InAs in F4̄3m, under a constant hydrostatic pressure of 4 GPa, in tension along [111], other stresses relaxed, stress and strain counted from the hydrostatic state / r2SCAN meta-GGA / Cauchy stress at 15% tensile strain: 13.6 GPa / Cauchy stress at 17.5% tensile strain: 14.8 GPa / Cauchy stress at 20% tensile strain: 15.3 GPa / Cauchy stress at 21.4% tensile strain: 15.3 GPa / Cauchy stress at 22.5% tensile strain: 15.2 GPa / Cauchy stress at 23.8% tensile strain: 15.0 GPa
product complex of the gas-phase ligand exchange Ti(N(CH3)2)4 + AlI3 → Ti(N(CH3)2)3I + Al(N(CH3)2)I2, singlet / ωB97X-D3(BJ) / S − S(separated reactants) at 298 K and 1 bar: -241.5 J/(mol K) / length of the additional N-Al bond between the two reactants: 1.90 Å / Mayer bond order of the additional N–Al bond between the two reactants: 0.73 / q_Hirshfeld (first reactant fragment): 0.28 e
hexagonal La2O3 in P-3m1, Sb on La's site, charge +1, spin 1/2, about C3v symmetry, nucleus: La with 7 O at 2.40 to 2.75 Å, 5.65 Å from the atom with the most spin, mean of 3 alike / PBEsol on HSE06 geometries (remark: this charge is never the stable one; the isotropic part lacks core polarization) / isotropic HFCC for lanthanum-139: 13.7 MHz / anisotropic HF constant b of ¹³⁹La (defined by A∥ = a + 2b): 2.43 MHz
amorphous Ga-Zn oxide (Ga:Zn = 2:1), O atom (bonded to 3 Ga and 1 Zn; 3.51 Å from the defect) at interstitial H (charge +1; as a hydroxyl; nearest metals Ga at 2.4 Å, Zn at 2.5 Å, Ga at 2.6 Å, Ga at 3.0 Å and Ga at 3.1 Å) / HSE06 on r2SCAN geometries (remark: such values missed their lab check; a learned potential made the glass) / oxygen-17 quadrupolar coupling C_Q: 2.22 MHz